Simulation summary

At the HISS level, tetragonal TiAl3N4 [I4/mmm, tetragonal] shows a density of states within about 0.4 eV of the Fermi energy of 0.212 states/eV per atom. According to DFT (r2SCAN), the point defect Vac_Ge (q = 0) (site 4 of 5) in monoclinic Ge9C [Cm, monoclinic] (30-atom cell) has a mean outward displacement of first-shell atoms from the defect site of -0.370 Å and a displacement d_max of the most displaced host atom of 0.451 Å. At the hybrid DFT (HSE06) level, a substitutional vanadium impurity at the Cu site in chalcopyrite-type CuPN2 (1 in 8) shows a calculated maximum bandgap in the neighbourhood of the Fermi energy of 1.097 eV, a calculated energy gap between occupied and unoccupied states of 0.711 eV, a total magnetization of the cell of 4 μ_B and a max. atomic spin moment m_s of 2.950 μ_B. At the DFT (r2SCAN) level, the point defect Vac_Mg (q = 0) in tetragonal SrMgZnGe2 [I-4m2, tetragonal] (25-atom cell, from the pure elements) shows a ΔE_f of 0.87 eV. According to PET-OMat-S (machine-learned potential), cubic Ca3Ni4In4 [I-43m, cubic] has an arithmetic mean of the Voigt and Reuss shear moduli of 22.03 GPa, a Young's modulus (Voigt–Reuss–Hill average) of 59.42 GPa, a C11 of 84.28 GPa, a C12 of 56.09 GPa, a C44 of 29.71 GPa and a Poisson's ratio (Hill) of 0.349. At the DFT (r2SCAN) level, a thin (11-20)-oriented layer of Ga4AlN2P3 (about 7 Å thick (on the ordered crystal's own axes), with Sb for the outermost P) shows an IP of 5.30 eV. At the r2SCAN+rVV10 level, a two-dimensional (2D) nanosheet of orthorhombic CdSn7O8 [Pmm2, orthorhombic] (1 layer) shows a cleaving energy of 0.57 J/m^2. At the SOGGA11 level, hexagonal Y10Sn3As3 [P-62m, hexagonal] shows a density of states within about 0.4 eV of the Fermi energy of 0.725 states/eV per atom.